First-principles data

Mn2Co4SiGe (space group P4/mmm), 1 + 1 superlattice
functional: mBEEF
net magnetization: 1.25 μ_B/atom

Ni4Pt (space group I4/m)
functional: MS-B86bl
net magnetization: 0.67 μ_B/atom